Calculated properties

* TlCdPd2 (No. 123): r2SCAN density 12.34 g/cm3, atomisation energy per atom 3.13 eV atom⁻¹, DOS(E_F) 0.348 per eV per atom
* Fe2Mn2Ge (No. 139): r2SCAN maximum local moment m_max 3.42 Bohr magnetons, magnetization 0.00 T, abs(P(E_F)) 0.0 %, energy change from FM to the most stable non-FM ordering -142 meV per magnetic atom